Calculated properties

* second transition state for NH₃-assisted hydrolysis of the Si–O bond in the SiO₂ cluster model SiF₃-OSiH₃ in aqueous solution, 3 further explicit waters, etchant at 1 mol/L, associative path; at this point: 2 H transfers: ωB97M-V/SMD//B3LYP-D4 Wiberg bond order between the central Si and the leaving O 0.69, IAO-derived charge of the silicon center 2.02 e, IAO charge q(O) of the leaving atom -1.03 e
* the first intermediate in the aqueous cleavage of the Si-O bond of SiF3-OH by acid hydrolysis with H3O⁺, 3 further explicit waters, etchant at 1 mol/L, associative path; at this point: adduct: ωB97M-V/SMD//B3LYP-D4 Wiberg bond order between the central Si and the leaving O 0.69, IAO-derived charge of the silicon center 2.06 e, IAO charge q(O) of the leaving atom -0.86 e